LaMoO4 (P21/c); HSE06; magnetic moment 0.00 μB/atom